Simulation summary

HSE06 on r2SCAN geometries gives an In atom (bonded to 5 O; to 6 O without the defect; 2.60 Å from the defect) at an O vacancy holding one H (charge +1; as H on metal; the missing O was bonded to 1 In and 3 Zn; nearest metals Zn at 1.9 Å, Zn at 2.3 Å, In at 2.6 Å, Zn at 2.9 Å and Ga at 3.2 Å) in InGaZnO4 quenched into the amorphous state at 270 K ps⁻¹ (remark: such values missed their lab check, which had only other elements; a learned potential made the glass; includes a lasting rearrangement of the glass) a ¹¹⁵In quadrupole coupling C_Q (eQV_zz/h) of 216 MHz.